A substitutional aluminum impurity neighboring the copper interstitial in Si-I (charge 0, atom: Cu with 1 Al at 2.37 Å and 9 Si at 2.48 to 2.85 Å, part of the defect) was studied in PBEsol ΔSCF on r²SCAN geometries (remark: such values missed their lab check, which had only other elements; one k-point can split like atoms by about 0.3 eV), where its Cu 2p core-level binding energy shift relative to interstitial Cu in charge state +1 equals -0.52 eV.

Within HSE06 ΔSCF on r²SCAN geometries, substitutional zinc on the copper site in Cu$_{2}$O [Pn$\bar{3}$m, cubic] (charge +1, atom: Cu with 2 O at 1.83 Å, 2.9 Å from the defect) (remark: such values missed their lab check, which had only other elements) is found to have a Cu 2p core-level binding energy shift from the defect-free crystal of 0.82 eV.